Simulation summary

CaGaAl2As in No. 156, uniaxial strain ε = -1% along [0001] by PW91 => density of states within about 0.2 eV of the Fermi level 0.211 states/eV per atom, energy relative to the unstrained cell 0.586 meV/atom, uniaxial stress, positive in tension -0.745 GPa
HfMo2TiO8 in Pm, at 8 GPa by LAK => calculated band gap 0.00 eV